{"formula": "hydroxylated α-cristobalite SiO2(101) (single silanols, 4.9 OH/nm²)", "case": "band of the antisymmetric C-H stretch of CH3 bonded to C (2 modes per cell) at the reacting site after the step O-MoCl4* + AlEt3 → O-MoEtCl3* + AlEt2Cl (earlier: MoCl5 binds at O-H and loses Cl as HCl), A_cell = 1.6 nm²", "xc": "PBEsol", "remark": "another conformer than in r2SCAN+rVV10; the product may have lower forms", "mean length of the stretching bonds [Å]": 1.103}